Calculated properties

Ba3Mn2PtO9 (space group R-3m, rhombohedral), (10-11)-oriented surface, outermost layer BaO, subsurface Ba, from the bulk band edges; r2SCAN+U; ionisation energy: 3.62 eV